Simulation summary

Crystal; Symmetry; System; Functional; Remark; E_f [eV]
Al2As5Ga4N; Pm; neutral vacancy on the Al sublattice (next to 1 N), 24-atom supercell, elemental reference states; DFT-r2SCAN; -; 3.73
AlO3Sc; R3c; neutral antisite Al on the Sc sublattice, 40-atom supercell, elemental reference states; PBE+D2; doubtful: it includes the strain energy of another functional's geometry; 1.54
In2N5Sc3; C2/m; neutral antisite In on the Sc sublattice (site 2 of 2), 30-atom supercell, elemental reference states; DFT (LDA); doubtful: it includes the strain energy of another functional's geometry; 4.75
PtTe2; P-3m1; neutral Pt interstitial, 27-atom cell, Te-rich; PET-OMat-S (machine-learned potential); -; 2.29
NbRu6Ta; P4/mmm; neutral antisite Nb on the Ta sublattice, 32-atom supercell, elemental reference states; MS2; doubtful: it includes the strain energy of another functional's geometry; 0.18
Ge5Si9; R3m; neutral vacancy on the Ge sublattice (site 5 of 5), 42-atom host supercell, Si-rich regime; DFT-PBE; doubtful: it includes the strain energy of another functional's geometry; 1.89
Cr2Hf; P6_3/mmc; neutral vacancy on the Cr sublattice (site 1 of 2), 36-atom host supercell, Hf-rich regime; DFT-PBEsol; -; 3.39
LiAg3O2; Ibam; neutral O vacancy, 24-atom cell, from the pure elements; MACE-MPA-0 (machine-learned potential); -; 2.03
monoclinic MoTe2; -; neutral vacancy on the Te sublattice (site 1 of 4), 24-atom host supercell, Mo-rich regime; r2SCAN+D3(BJ); -; 2.62
C; R-3m; neutral vacancy (site 2 of 2), 36-atom supercell, elemental reference states; MACE-MPA-0 (machine-learned potential); doubtful: it includes the strain energy of another functional's geometry; 7.11
GeN4Si2; P2_1/m; neutral vacancy on the N sublattice (site 4 of 4), 28-atom supercell, elemental reference states; DFT-PBE; -; 3.23
LaYAlGaO6; R3; neutral Ga vacancy, 40-atom cell, from the pure elements; DFT-PBE; -; 8.46